Calculated properties

At the r2SCAN level, Ca2Ni3Sn (R-3m) shows a modulus of rigidity of 36.8 GPa, a Young's modulus of 96.9 GPa, a Poisson ratio of 0.32, a D_calc of 5.90 g/cm3, a modulus of hydrostatic compression of 87.6 GPa and a universal anisotropic index of 0.60.
According to r2SCAN, Sc2CrB6 (Pbam) has a modulus of rigidity of 212 GPa, a Young's modulus of 476 GPa, a Poisson ratio of 0.12, a D_calc of 4.09 g/cm3, a modulus of hydrostatic compression of 208 GPa and a universal anisotropic index of 0.07.
At the r2SCAN level, RhGa5 (I4/mcm) shows a modulus of rigidity of 32.3 GPa, a Young's modulus of 87.1 GPa, a Poisson ratio of 0.35, a D_calc of 7.49 g/cm3, a modulus of hydrostatic compression of 91.0 GPa and a universal anisotropic index of 1.4.
According to r2SCAN+rVV10, YPSe3S (P-1) has a modulus of rigidity of 10.2 GPa, a Young's modulus of 26.3 GPa, a Poisson ratio of 0.29, a D_calc of 4.13 g/cm3, a modulus of hydrostatic compression of 18.1 GPa and a universal anisotropic index of 4.6.